Si, substitutional Pt impurity paired with a substitutional S impurity (Pt_Si–S_Si), charge -2, C1 symmetry, local vibrational mode: the highest of 2, an asymmetric Si-S-Si stretch / r2SCAN / isotope shift of the harmonic wavenumber (³⁴S in place of ³²S at the defect's S) -8.7 cm-1
diamond-cubic Ge [Fd-3m], C on Ge's site next to N on Ge's site, at the measured lattice, charge -1, C3v symmetry, local vibrational mode: the 2nd highest of 3, 2-fold degenerate / r2SCAN (remark: a nearby empty level may soften the modes too much; the cell may be too small) / isotope shift of the harmonic wavenumber (¹⁵N in place of ¹⁴N at the defect's N) -17.5 cm-1
wurtzite ZnO [P63mc], S on O's site next to a vacancy of Zn, charge 0, Cs symmetry, local vibrational mode: the 3rd highest of 4 found about its light atoms, in a phonon gap / r2SCAN (remark: its lab check passed, but had no case like this) / isotope shift of the harmonic wavenumber (³⁴S in place of ³²S at the defect's S) -3.0 cm-1 / isotope shift of the harmonic wavenumber (¹⁸O in place of ¹⁶O at an O 1.75 Å from the defect's S) -10.3 cm-1
ferroelectric orthorhombic HfO2, Hf-site Al paired with the H interstitial (Al_Hf–H_i), charge 0, C1 symmetry, local vibrational mode: the highest of 2, mainly a stretch of O-H / r2SCAN (remark: rough, as the stretch pulls hard on its neighbours) / isotope shift of the harmonic wavenumber (D in place of the defect's H) -942.7 cm-1 / harmonic H/D wavenumber ratio (D in place of the defect's H) 1.375 / isotope shift of the harmonic wavenumber (¹⁸O in place of ¹⁶O at an O 0.98 Å from the defect's H) -10.7 cm-1
HfO4Si [I4_1/amd, #141], Si-site B paired with an O vacancy (B_Si–V_O), charge +1, Cs symmetry, local vibrational mode: the 2nd highest of 3 / r2SCAN (remark: its lab check passed, but had no case like this; may lie within the host's longitudinal optical band) / isotope shift of the harmonic wavenumber (¹⁰B in place of ¹¹B at the defect's B) 34.9 cm-1
aluminum nitride (AlN), Al-site B paired with a N self-interstitial (B_Al–N_i), charge +1, Cs symmetry, local vibrational mode: the highest of 2, mainly a stretch of N-N / r2SCAN (remark: the ground state's spin is unsure) / isotope shift of the harmonic wavenumber (¹⁵N in place of ¹⁴N at the defect's N) -25.0 cm-1 / isotope shift of the harmonic wavenumber (¹⁵N in place of ¹⁴N at an N 1.28 Å from the defect's N) -23.8 cm-1
gallium arsenide (GaAs), As-site Si paired with As-site Te (Si_As–Te_As), charge 0, Cs symmetry, local vibrational mode: the 2nd highest of 3 / r2SCAN / isotope shift of the harmonic wavenumber (³⁰Si in place of ²⁸Si at the defect's Si) -10.6 cm-1
4H-CSi, C on the Si site paired with Si on the C site (C_Si–Si_C), 4H polytype, charge +1, Cs symmetry, local vibrational mode: the 4th highest of 5, mostly of atoms other than the defect's C and Si, in a phonon gap / r2SCAN (remark: its lab check passed, but had no case like this) / isotope shift of the harmonic wavenumber (¹³C in place of ¹²C at the defect's C) -2.3 cm-1 / isotope shift of the harmonic wavenumber (¹³C in place of ¹²C at a C 1.67 Å from the defect's C) -6.5 cm-1
gallium nitride (GaN), Ga-site B paired with a Ga vacancy (B_Ga–V_Ga), charge 0, C1 symmetry, local vibrational mode: the 6th highest of 6, mostly of atoms other than the defect's B, in a phonon gap / r2SCAN (remark: its lab check passed, but had no case like this; the ground state's spin is unsure) / isotope shift of the harmonic wavenumber (¹⁰B in place of ¹¹B at the defect's B) 1.4 cm-1 / isotope shift of the harmonic wavenumber (¹⁵N in place of ¹⁴N at an N 1.59 Å from the defect's B) -6.5 cm-1
gallium phosphide (GaP), P-site N paired with P-site Te (N_P–Te_P), charge +1, Cs symmetry, local vibrational mode: the 3rd highest of 3 / r2SCAN / isotope shift of the harmonic wavenumber (¹⁵N in place of ¹⁴N at the defect's N) -14.5 cm-1
sapphire (Al2O3), Al-site C paired with Al-site Mg (C_Al–Mg_Al), charge +3, C1 symmetry, local vibrational mode: the 2nd highest of 3 / r2SCAN (remark: its lab check passed, but had no case like this; the ground state's spin is unsure) / isotope shift of the harmonic wavenumber (¹³C in place of ¹²C at the defect's C) -39.0 cm-1